Calculated properties

Calculations on the initial complex of WH₂Br₃ with SiH₄ on the gas-phase ligand-exchange pathway to WH₃Br₂ + SiH₃Br (S = 1/2) with ωB97X-D3(BJ) yield an interatomic distance R(W-Br) for the bond cleaved during the reaction of 2.44 Å, a tungsten-bromine bond order from Mayer analysis for the bond that the reaction breaks of 1.03, an interatomic distance R(Si-H) for the bond cleaved during the reaction of 1.54 Å, a silicon-hydrogen bond order from Mayer analysis for the bond that the reaction breaks of 0.62, a distance between the W and H atoms that become bonded in the reaction of 1.90 Å and a W–H Mayer BO (bond made in the reaction) of 0.30.
With ωB97X-D3(BJ), we obtain for the transition state for the gas-phase protolysis reaction WH₂Br₃ + H₂ → WH₃Br₂ + HBr (on the doublet potential energy surface) a W-Br distance (breaking bond) of 2.82 Å, a Mayer bond order of the breaking W–Br bond of 0.39, a breaking-bond distance r(H–H) of 1.43 Å, a Mayer BO (H-H, breaking) of 0.08, an interatomic distance R(W-H) of the incipient bond of 1.73 Å and a Mayer bond order of the incipient W···H bond of 0.80.
Calculations on the gas-phase formation of WBr₂F₃ and HBr from WBr₃F₂ and HF by protonolysis with ωB97X-D3(BJ) yield a reacting W-Br bond length in reactant 1 of 2.36 Å, a MBO of the reacting W–Br bond in reactant 1 of 1.25, a Hirshfeld charge of W in the first reactant of 0.62 e, a bond distance d(H–F) (reactant 2, reacting bond) of 0.93 Å and a MBO(H–F) for the reacting bond in the second reactant of 0.97.